{"compound": "anatase polymorph of TiO2 with substitution of 1 Ti by Zn and 2 O by F in every 8 formula units", "system": "most stable ordering identified (P-42m), optimized at zero stress", "method": "r2SCAN+rVV10", "remark": "not checked against measurements", "effective coordination number (ECoN) of Zn": 5.5, "maximum zinc offset with respect to its site in the ideal structure [Å]": 0.00, "maximum oxygen offset with respect to its site in the ideal structure [Å]": 0.12, "maximum fluorine offset with respect to its site in the ideal structure [Å]": 0.24}
{"compound": "S substituting for Si at the metastable form of the coincidence interface of tetragonal MoSi2(110) with O-terminated α-quartz SiO2(0001)", "system": "one solute atom per 1.59 nm², matched at 9:7 surface cells, rotated by 19°, SiO2 strained by 4.4% and 4%", "method": "DFT-PBEsol", "remark": "the same calculation in r2SCAN missed its lab check; an idealized interface, with no sites tried inside the SiO2; the partner has distorted; the clean interface may be only metastable; the conductor would break within itself first; the fracture surfaces are metastable; the bare oxygen-rich face may have a lower form", "solute-induced change in the work of separation per solute atom in the Rice-Wang model, solute on the MoSi2 side after fracture (negative = embrittling) [eV]": -1.40}
{"compound": "InGaZnO4 in the amorphous state", "system": "In atom (with a share of the trapped electrons; neighbours O at 2.10, 2.10, 2.20, 2.29 and 2.42 Å; nearest metal Ga at 3.16 Å; 2.12 Å from the defect) at an O vacancy (charge 0; the missing O was bonded to 1 In, 1 Ga and 1 Zn; nearest metals Ga at 1.8 Å, In at 2.1 Å, Zn at 2.4 Å, Ga at 2.8 Å and Ga at 3.2 Å)", "method": "HSE06 on r2SCAN geometries", "remark": "such values missed their lab check, which had only other elements; a learned potential made the glass; it may ionize in a larger cell; the sign means little, as η is near 1", "nuclear quadrupole interaction constant C_Q(¹¹⁵In) [MHz]": -264, "EFG asymmetry parameter η": 0.90}
{"compound": "single Au atom on freestanding monolayer h-BN with a divacancy", "method": "rev-vdW-DF2 on r2SCAN+rVV10 geometries", "remark": "not checked against measurements; leaving the opening costs more", "penetration barrier through the sheet from the landing site [eV]": 0.16}
{"compound": "gas-phase reaction Si(CH3)3(OCH3) + Si(OH)(CH3)(OSiH3)2 → Si(CH3)(OSiH3)2(OSi(CH3)3) + CH3OH", "system": "second reactant: a molecular model of a silanol beside a methyl; surface modeled: a low-k organosilicate", "method": "r2SCAN-D4//ωB97X-D3(BJ)", "remark": "not checked against measurements", "reaction enthalpy ΔHr (298 K) [kJ mol⁻¹]": -24.8}
{"compound": "Mo", "space_group": "Im-3m", "system": "free-standing 0.46 nm thick (111) film, 5 atomic layers, 300 K, current along [1-21]", "method": "RPBE on rescaled r2SCAN geometries", "remark": "not checked against measurements; very sensitive to the Fermi level", "ballistic-limit G/W (chemical potential shift Δμ = -0.2 eV) [G₀/nm]": 4.09, "ballistic-limit G/W (chemical potential shift Δμ = -0.1 eV) [G₀/nm]": 4.59, "ballistic-limit G/W (chemical potential shift Δμ = +0.1 eV) [G₀/nm]": 0.954, "ballistic-limit G/W (chemical potential shift Δμ = +0.2 eV) [G₀/nm]": 1.27}
{"compound": "alpha-Al2O3", "space_group": "R-3c", "system": "vacancy of O next to a vacancy of O, charge -1, spin 1/2, about Ci symmetry, nucleus: Al with 3 O at 1.88 to 2.06 Å, with the most spin, mean of 2 alike", "method": "r2SCAN on HSE06 geometries", "remark": "the isotropic part lacks core polarization", "isotropic hyperfine parameter a for ²⁷Al [MHz]": 241, "²⁷Al dipolar hyperfine coupling b (A∥ = a_iso + 2b) [MHz]": 25.3}
{"compound": "amorphous HfO2 with 6.7 OH per nm²", "system": "surface Hf atom (bonded to 6 O, and to Cl of the adsorbate; 3.3 Å below the adsorbate-free surface's top heavy atom) beside intact adsorbed BCl3, coverage 0.84 per nm²", "method": "r2SCAN ΔSCF on r2SCAN+rVV10 geometries", "remark": "its lab check passed, but had no case like this; one small patch, and a learned potential made the glass; a bond of the surface opens; less sure for a transition metal in a compound", "Hf 4f7/2 binding energy shift relative to the substrate peak [eV]": 0.37, "ΔBE_initial(Hf 4f7/2) vs. substrate peak [eV]": 0.36, "final-state term of ΔEB(Hf 4f7/2) relative to the substrate peak [eV]": 0.01}